At the HSE06 level, a P self-interstitial in gallium phosphide (charge 0, spin 1/2, about Cs symmetry, nucleus: P with 4 Ga at 2.32 to 2.36 Å, 3.79 Å from the atom with the most spin, mean of 2 alike) shows an atomic spin population (Voronoi partitioning) of 0.016 electrons, a s-orbital spin population in the atom's PAW sphere of 0.002 electrons and a spin-up minus spin-down p occupation in the atom's PAW sphere of 0.008 electrons. According to r2SCAN+rVV10, the reaction butanal → C4H7O* + H* (by C-H scission) on TiN(111), with a full layer of O in the places of the next N, and H on one O in three (0.93 nm² cell) has a transition-state Bader charge of the reacting C atom of 1.10 e and a transition-state Bader charge of the reacting H atom of 0.48 e. At the r2SCAN+rVV10 level, an In atom (in CH3In; bonded to C, and to 2 Ge of the surface) of reacted InMe3 (split into CH3In (on Ge) and 2 × CH3 (on Si)) on hydrogen-passivated Si₀.₅Ge₀.₅(100)-2×1 surface (one H on each dimer atom) (adsorbate coverage of 0.82 per nm²) (remark: one random arrangement of the alloy; other products may be lower) shows a d_In-C of 2.18 angstrom, an adsorbate–surface In–Ge bond length of 2.73 angstrom and a Δz above the uppermost heavy atom of the adsorbate-free surface of 1.5 angstrom. According to r²SCAN, an O atom (bonded to 1 In and 2 Ga; 2.75 Å from the defect) at an O vacancy (charge 0; the missing O was bonded to 2 In and 1 Zn; nearest metals Zn at 1.7 Å, In at 1.8 Å, In at 2.3 Å, Ga at 3.2 Å and Ga at 3.2 Å) in amorphous InGaZnO4 (cooled at 270 K/ps) (remark: such values missed their lab check; a learned potential made the glass; the sign means little, as η is near 1) has a ¹⁷O quadrupolar coupling constant C_Q of 4.52 MHz and a quadrupolar asymmetry parameter ηQ of 0.91. At the optB88-vdW//rev-vdW-DF2 level, the reaction Al(CH3CH(CH2)CH3)3(g) + Rh(CH2CHCH2)3(g) → RhAl(s) + 3 CH3C(CH2)CH3(g) + 3 CH2CCH2(g) + 3 H2(g) (remark: this method missed its lab check, putting depositions too far uphill) shows a reaction energy (electronic) of 3.65 eV, a reaction free energy at 200 °C with each gas at 1 bar of -2.37 eV, a reaction free energy at 300 °C with each gas at 1 bar of -3.42 eV and a reaction free energy at 400 °C with each gas at 1 bar of -4.47 eV. At the r²SCAN level, a N–N defect pair (N_O–N_O) in orthorhombic disilicon dinitride oxide in Cmc2₁, orthorhombic (charge 0, atom: N with 1 N at 1.57 Å and 2 Si at 1.74 Å, part of the defect) shows a ground-state partial charge on nitrogen from Bader analysis of -1.52 e and a defect-induced change in the Bader charge on nitrogen of 0.79 e. At the r²SCAN level, a free-standing 2.38 nm thick (0001) film of Os in P63/mmc (11 atomic layers, 300 K, current along [1-100]) (remark: not checked against measurements) shows a Sharvin conductance per unit width with EF shifted by -0.2 eV of 38.3 G₀/nm, a Sharvin conductance per unit width with EF shifted by -0.1 eV of 37.6 G₀/nm, a Sharvin conductance per unit width with EF shifted by +0.1 eV of 37.5 G₀/nm and a Sharvin conductance per unit width with EF shifted by +0.2 eV of 37.5 G₀/nm. According to r2SCAN + T-matrix and Boltzmann transport, Ge on the Mg site in magnesium oxide (q = +2, defect density 1×10²⁰ cm⁻³, without phonon-carrier scattering) (remark: this method missed its lab check on dopants that give free carriers; the defect's scattering is probably a little low) has a lattice thermal conductivity at 300 K with defect scattering from force-constant changes only of 46.5 W/m·K.